Simulation summary

orthorhombic PuCuAl in Imma was studied in DFT (r2SCAN), where its formation energy from the elements equals -0.31 eV per atom. monoclinic NpTaO4 in P2/c was studied in DFT (r2SCAN), where its maximum local moment m_max equals 3.38 Bohr magnetons, its Js equals 0.00 T and its energetic preference for ferromagnetism over the lowest-lying alternative ordering equals -5 meV per magnetic atom. Within hybrid DFT (HSE06), tetragonal Rb3Br2Cl in P4/mmm is found to have a calculated lowest direct bandgap of 5.65 eV and a calculated Eg (with SOC) of 5.47 eV. the tetragonal Ag16Zn8ZrSi7Se32(101) surface in I-4 was studied in DFT (r2SCAN), where its surface energy equals 0.31 J/m2. monoclinic Ag2ZnSiSeS3 in Cm was studied in evGW0, where its calculated energy band gap equals 2.38 eV. the tetragonal In2SnSe(111) surface in I-42d was studied in r2SCAN+rVV10, where its surface energy equals 0.58 J/m2. Within DFT (r2SCAN), 1H-CaAlSi in P-6m2 is found to have a formation energy from the elements of -0.45 eV per atom. monoclinic YAg3P2S8 in C2/c was studied in r2SCAN+rVV10, where its formation energy from the elements equals -0.68 eV per atom. Within DFT (r2SCAN), orthorhombic CsLaZnTe3 in Cmcm is found to have an elastic shear modulus of 8 GPa and an E of 20 GPa. Vac_N (q = 0) in monoclinic ScGa3N4 in Cm (μ_N at the N-rich limit) was studied in DFT (r2SCAN), where its defect formation enthalpy ΔHf equals 3.30 eV. Within DFT (r2SCAN), the tetragonal BiTh2N2(103) surface in I4/mmm is found to have a surface energy of 0.90 J/m2. Within DFT (LDA), naldrettite (Pd2Sb) is found to have a formation energy from the elements of -0.46 eV per atom.